Calculated properties

Calculations on the titanium-hydrogen pair (Ti_Si–Hᵢ) in beta-silicon nitride (charge -2, spin 1/2, about Cs symmetry, nucleus: N with 2 Si at 1.69 Å and 1 Ti at 2.07 Å, 2.07 Å from the atom with the most spin) with PBEsol on HSE06 geometries yield an isotropic part of the nitrogen-14 hyperfine tensor of -5.52 MHz, a dipolar hyperfine coupling T of ¹⁴N (A∥ = A_iso + 2T) of -0.54 MHz, a CQ(¹⁴N) of 1.23 MHz and a net unpaired spin inside the atomic Voronoi polyhedron of 0.023 electrons.